DFT results

At the r2SCAN+rVV10 level, the reaction P-O + H2O → P-OH + H-O of one molecule with one P-O bond in BPSG with an atomic ratio B:P:Si = 3:2:14 (modeled as Si28B6P4O75) (at the TS of one bond taken as typical, 1.56 Å long, attacked P 4-fold coordinated by O, leaving O attached to 1 P and 1 Si at 151° from the bond) (remark: the glass is a bond-switching model; other bonds change too; the highest of 2 saddles; the H passes by way of another atom; a higher saddle may lie on the way) shows a net Bader charge of the phosphorus atom under attack of 3.71 e, a Bader effective charge of the departing O atom of -1.59 e, a partial charge (Bader) on the molecule's O of -1.26 e and a Bader charge on the transferred H atom of 0.64 e. According to r2SCAN+rVV10, the reaction P=O + NH3 → P(NH2)-OH of one molecule with one P=O bond in P-doped amorphous SiO2 (PSG) with eight Si atoms for every P atom (simulation cell Si32P4O74) (at one 1.46 Å bond picked as typical, with the attacked P bonded to O at 1.46, O at 1.55, O at 1.57 and O at 1.57 Å, and the double bond's O to 1 P, in the product) (remark: the glass is a bond-switching model) has a net Bader charge of the phosphorus atom under attack of 3.74 e, a Bader charge on the O atom of the double bond of -1.40 e, a partial charge (Bader) on the molecule's N of -1.59 e and a Bader charge on the transferred H atom of 0.63 e.